First-principles data

Formula; Case; Theory; Remark; Result
amorphous phase of In-Ga-Zn-O with 2:1:3 cation stoichiometry; "O atom (bonded to 3 In and 1 Ga; 3.48 Å from the defect) at an O vacancy (charge 0; the missing O was bonded to 2 In and 1 Zn; nearest metals In at 2.0 Å, Zn at 2.3 Å, In at 2.6 Å, Zn at 2.6 Å and In at 3.0 Å)"; r²SCAN; "not checked against measurements; a learned potential made the glass; it may ionize in a larger cell; with the core hole its sign may differ"; "ΔEB(O 1s, initial state) with respect to the pristine-film O average -0.03 eV; initial-state O 1s core-level binding energy shift relative to the same atom in the defect-free structure -0.18 eV"
a 2-atom Al cluster on bare Ge(100), with buckled dimers (p(2×2)); lowest form found, unreacted with the surface; r2SCAN+rVV10; "this method missed its lab check; may include a change of the surface itself; the intact adatom is only metastable"; "cluster binding energy per atom vs. separated adatoms on the surface (positive = bound) 0.63 eV; E_detach (one atom to an isolated adatom) 1.27 eV"
a free-standing (101) film of 6 cation layers cut from tetragonal (P42/nmc) ZrO2; indexed on a 3.6 × 3.6 × 5.2 Å cell, bare, doped with 1 Ba for Zr and 1 O vacancy per 45 Å² cell, dopants in the second cation layer; r2SCAN+rVV10; not checked against measurements; "Ba solution energy with rock-salt BaO as the Ba source and monoclinic ZrO2 as the sink 0.265 eV per Ba; ΔE_vac(doped) − ΔE_vac(undoped) with ΔE_vac taken as dopant-side face minus far face -0.56 eV"
bare monoclinic ZrO2(-111); ordered monolayer of the carboxylic acid C12H22O2 (R-COOH → RCOO* + H*, R = undec-10-enyl, H* on a surface anion), 2.25 molecules per nm², 1 per cell; rev-vdW-DF2; -; "number of gauche defects in the tails 0 per cell; average number of bonds between adsorbate and surface, Nb 2 per molecule; average adsorbate–substrate bond length d(O–Zr) 2.24 angstrom"
In-Zn-O in the amorphous phase (In:Zn at. ratio 1:5); "Zn atom (bonded to 5 O; to 4 O without the defect; 2.36 Å from the defect) at interstitial H (charge -1; as a hydroxyl; nearest metals Zn at 2.4 Å, Zn at 2.4 Å, Zn at 2.6 Å, Zn at 2.8 Å and In at 2.9 Å)"; LAK on r2SCAN geometries; "such values missed their lab check; a learned potential made the glass; it may ionize in a larger cell; metals trap two of the electrons, and in HSE06 such forms are almost never as stable as charge +1"; ⁶⁷Zn quadrupolar coupling constant C_Q -9.3 MHz
oxygen vacancy near the interface between amorphous Al2O3 and SnO(001); 6.0 Å into the amorphous Al2O3 from interface 1, total charge +1, reaction: H in the O vacancy → the vacancy + H on a nearby anion; HISS; "one path at one site in one model; not checked against measurements"; "Ea (forward) 2.88 eV; activation energy for the reverse reaction, Ea,r 0.35 eV; reaction energy (negative = exothermic) 2.53 eV"
In-Ga-O in the amorphous phase (In:Ga at. ratio 2:1); "O atom (bonded to 2 In and 1 Ga; 3.47 Å from the defect) at an O vacancy holding one H (charge +1; as H on metal; the missing O was bonded to 1 In and 2 Ga; nearest metals In at 1.6 Å, Ga at 1.9 Å, Ga at 3.2 Å, In at 3.2 Å and Ga at 3.3 Å)"; r²SCAN; "not checked against measurements; a learned potential made the glass; includes a lasting rearrangement of the glass; without the cell's charged background, about 0.2 eV higher per unit of positive charge; with the core hole its sign may differ"; "ΔEB(O 1s, initial state) with respect to the pristine-film O average -0.02 eV; initial-state O 1s core-level binding energy shift relative to the same atom in the defect-free structure -0.20 eV"
Ga-Zn-O in the amorphous phase (Ga:Zn at. ratio 2:1); "O atom (bonded to 2 Ga; 2.69 Å from the defect) at an O vacancy with one H 2.8 Å away (charge -1; as H on metal; the missing O was bonded to 2 Ga and 1 Zn; the metals nearest to the vacant site are Ga at 1.5 Å, Ga at 1.5 Å, Zn at 2.6 Å, Ga at 3.5 Å and Zn at 3.5 Å)"; LAK on r2SCAN geometries; "such values missed their lab check; a learned potential made the glass; metals trap two of the electrons; the sign means little, as η is near 1"; ¹⁷O quadrupolar coupling constant C_Q -4.97 MHz
a single Au adatom on β-Si3N4(10-10) with 4.5 NH2 and 4.5 NH per nm²; unreacted with the surface; r2SCAN+rVV10; "this method missed its lab check; may include a change of the surface itself"; atomic binding energy to the surface, referenced to the atom in vacuum (positive if bound) 1.38 eV
elementary reaction Al(CH3)3I(ads) + ZrI3(ads) → Al(CH3)2I(ads) + Zr(CH3)I3(ads) on the Al-terminated (110) surface of ZrAl3 (D0_23); -; r2SCAN+rVV10//rev-vdW-DF2; "the same calculation in rev-vdW-DF2 missed its lab check; an adsorbate has partly split; the saddle is only one stage's, and another may be higher; the barrier may be too low, as DFT didn't follow the whole path; DFT didn't follow the whole path"; ETS − EIS, with the reactants adsorbed separately as the initial state 0.34 eV
O-vacancy defect near the interface of an amorphous Y2O3 film on amorphous SiO2; 4.3 Å into the amorphous Y2O3 from interface 1, at a site bonded to 3 Y; r²SCAN; "one site in one model; a lower structure may be missing; the same calculation in HSE06 missed its lab check"; effective U for charge state +1 0.67 eV
stepped Al(100) surface with a single Ni adatom at a close-packed step; -; RPBE; "the same calculation in r2SCAN+rVV10 missed its lab check on metal adatoms; the adatom is metastable, as it's lower once it enters or rearranges the surface"; E_ads at the step foot (vs. free atom, negative = bound) -4.650 eV